First-principles data

Q: What does r²SCAN+rVV10 give for the reaction Ga-O + H2 → Ga-H + H-O of one molecule with one Ga-O bond in amorphous phase of Ga2O3 (at one 1.84 Å bond picked as typical, with the attacked Ga bonded to 5 O, and the leaving O to 3 Ga at angles of 99° and 129° to the bond, at the transition state) (remark: a learned potential made the glass; other bonds change too; reducing the cations instead may be far more favourable; the attacked bond doesn't fully break)?
A: The QTAIM charge of the attacked Ga center is 1.88 e, the q_Bader(leaving O) is -1.24 e, the q_Bader(attacking H of the molecule) is -0.34 e and the q_Bader(transferred H) is 0.35 e.